Calculated properties

PBE run on CaO₆SnTi₂ [Amm2] finished: formation enthalpy = -2.8 eV per atom